Computed values

crystal & symmetry & method & result \\
\hline
La$_{4}$RhCu$_{3}$ & Pmm2 & r2SCAN & normalized volume derivative of the magnetic moment, (V/M)(dM/dV) 0.60; bulk modulus under hydrostatic loading 56.5 GPa \\
ZrTe$_{6}$Cl$_{6}$ & Pbcm & r²SCAN+rVV10 & minimum zirconium–chlorine bond distance d$_{min}$ 2.44 Å; shortest Te–Te distance 2.72 Å \\
HfV$_{2}$Pd$_{9}$ & I4/mmm & r2SCAN & average QTAIM charge of Hf 1.85 e; average QTAIM charge of V 1.28 e; average QTAIM charge of Pd -0.49 e \\
C$_{11}$H$_{12}$BrClN$_{2}$O$_{2}$ & P$\bar{1}$ & r²SCAN+rVV10 & electron DOS mass m$_{de}$ 5.1 m_e; CB effective density of states at room temperature 2.9e+20 cm⁻³; gap to the next-higher conduction band 0.12 eV; hole mass 5.0 m_e; m$_{h}$* (DOS) 6.0 m_e; 300 K effective density of valence-band states N$_{V}$ 3.7e+20 cm⁻³ \\